N-adsorbed Ni(100) (θ = 1.0 N/nm², initially adsorbate-free surface), reaction NH3(g) → N(surface) + 3/2 H2(g), simulation cell with a 0.96 nm² cross-section parallel to the surface by rev-vdW-DF2//r2SCAN+rVV10 (remark: r2SCAN+rVV10 missed its lab check; its electronic state is in doubt) => ΔE_r averaged over coverage from 0 to this value -0.25 eV
ScNiGe [Pnma, orthorhombic], r2SCAN-optimized geometry with lattice parameters b < a < c by r2SCAN+SOC => specific Sharvin conductance, (001) plane 0.299 ×10¹⁵ S/m², specific Sharvin conductance, (100) plane 0.398 ×10¹⁵ S/m², specific Sharvin conductance, (010) plane 0.607 ×10¹⁵ S/m², specific Sharvin conductance, (110) plane 0.547 ×10¹⁵ S/m², specific Sharvin conductance, (101) plane 0.369 ×10¹⁵ S/m², specific Sharvin conductance, (011) plane 0.552 ×10¹⁵ S/m²
Hf0.5Zr0.5O2:Ca (Pca2₁, 3.12% cation-site substitution, 1.56% of O sites vacant for charge balance), (111)-oriented film at 0% biaxial strain, single Zr16Hf15CaO63 special quasirandom structure, lowest unconstrained polarization-switching path found for 32 formula units by HSE06 on r2SCAN+rVV10 geometries => calculated band-gap energy (at the transition state) 5.58 eV
amorphous MoO3 with 4.1 OH per nm² (a model of molybdenum's native oxide), reaction pyridine → C5H5N(H)* (in which the surface's O-H bond parts, with what it took from the surface in brackets), 1.46 nm² cell by HSE06-D3(BJ)//r2SCAN+rVV10 (remark: not checked against measurements; one patch of a glass that a learned potential made; other bonds change too) => ΔE_rxn (separated reactants → adsorbed products) -1.76 eV
one Ag atom adsorbed on 4% biaxially tensile-strained free-standing pristine monolayer 1H-MoS2, at its adsorption site by r2SCAN+rVV10 => q_Bader(Ag) 0.56 e, distance of closest approach between Ag and S atoms 2.56 Å, distance of closest approach between Ag and Mo atoms 3.18 Å
wurtzite AlN carrying Ti on the cation sublattice at 8.33% site occupancy and C on the anion sublattice at 8.33% site occupancy, zero stress, single Al44Ti4C4N44 SQS, monodomain state by DFT-HSE06 (remark: not checked against measurements) => e33 1.79 C m⁻², e31 -0.60 C m⁻², e15 -0.25 C m⁻², e31,f piezoelectric coefficient of a substrate-clamped film -1.25 C m⁻²
Al3Y [P6_3/mmc, hexagonal], 0.2 at% Al above stoichiometry by RPBE + dilute-defect thermodynamics (remark: the same calculation in r2SCAN missed its lab check on diffusion in compounds; a lower path may exist) => Q_eff for basal-plane diffusion via Y vacancies at 300 °C, E_f + E_m 3.81 eV, total effective activation energy for diffusion perpendicular to the c axis by vacancy pairs (divacancies) at 300 °C, formation plus migration 4.44 eV, in-plane (basal) effective diffusion activation energy for interstitial Y at 300 °C, sum of formation and migration energies 7.43 eV
amorphous Al2O3 with 7.2 OH per 100 Å² of surface, reaction O-H* + MoO2Cl2 → O-MoO2Cl* + HCl at a full inhibitor layer of CF3C2H4SH (bound by CF3C2H4SH + OH* → C3H4SF3* + H2O; 2.7 per nm²), cell footprint 1.11 nm² by HSE06-D3(BJ)//r2SCAN+rVV10 (remark: not checked against measurements; one patch of a glass that a learned potential made; the separated products may be too high; the slab has a lower form) => E(separated products) − E(separated reactants) -0.63 eV